Simulation summary

| Crystal | Case | Theory | Remark | Initial-state energy, E$_{IS}$, with the lone neutral dangling bond and HF in the gas phase as the energy zero [eV] | Final-state energy on the reaction path, measured from the unreacted neutral dangling bond and isolated HF [eV] | Reaction energy for infinitely separated reactants and products [eV] |
|---|---|---|---|---|---|---|
| a Ge dangling bond (backed by three Ge) near the interface of GeO2 on Ge(001) | 0.9 Å into the Ge from interface 1, total charge 0, reaction: Ge• + HF → Ge-F + H | HISS | one path at one site in one model; not checked against measurements | -0.12 | 1.60 | 1.52 |